First-principles data

## HfIn3N4 [Pm-3m, No. 221], +0.8% biaxial strain in the (110) plane
rVV10 results
cell volume per atom: 14 Å3/atom